{"compound": "Σ17 (530)[001] symmetric tilt boundary in bcc molybdenum containing magnesium impurities", "system": "substitutional solute on the Mo site, 3.46 atoms nm⁻²", "method": "r2SCAN", "closest Mg-Mo approach [Å]": 2.77, "minimum Mg-Mg distance [Å]": 3.15, "net Bader charge of the Mg solute atom [e]": 1.54, "Δδ_n (normal expansion, relative to clean GB) [Å]": 0.07}